Calculated properties

SrCa2ONF [Pnma] was studied in HSE06, where its ΔH_f equals -2.27 eV atom⁻¹. Within r2SCAN, ScHfSi2 [Amm2, no. 38] is found to have a ΔH_f of -0.85 eV atom⁻¹. Within r2SCAN, Sr15Ti16SnO48 [I4mm, no. 107] is found to have a ΔH_f of -3.39 eV atom⁻¹. dinitrogen trioxide [P-421m, no. 113] was studied in r2SCAN+rVV10, where its ΔH_f equals 0.08 eV atom⁻¹.